HfTi3P2 (I4mm) / optB88-vdW / density of states within about 0.2 eV of the Fermi level: 0.587 states/eV per atom